crystal	space group	case	method	average nearest-neighbor distance ⟨dNN⟩ [Å]	minimum distance from O to its nearest neighbors [Å]	distance from O to its farthest first-shell neighbor [Å]
rhombohedral ZnSiO3	R32	+2% biaxial strain in the (0001) plane, other dimensions held	DFT (PBEsol)	1.858	1.808	1.973